{"compound": "hexagonal SrNiO3", "space_group": "P63/mmc", "method": "revM06", "calculated smallest direct gap [eV]": 5.165, "median energy of the optical transitions [eV]": 7.724}